[r2SCAN+rVV10] SiOCH, modeled as methylated amorphous SiO2 with 2.8 Si-CH3 and 1.4 OH per nm², reaction butanal → C4H8O(CH3)* (in which the surface's Si-C bond parts, with what it took from the surface in brackets), 1.45 nm² supercell (remark: one patch of a glass that a learned potential made; the slab may have a lower form): O–Si separation at the saddle point for the bond that forms = 1.82 Å, C-C separation at the saddle point (bond formed in the reaction) = 2.00 Å, Si–C separation at the saddle point for the bond that breaks = 2.08 Å, lower limit of the transition-state imaginary frequency = 513 cm^-1